DFT results

Task: estimate the r²SCAN+U result for La$_2$Ni$_2$O$_5$ in C2/c (element: O).
Answer: surface oxygen vacancy formation energy 3.74 eV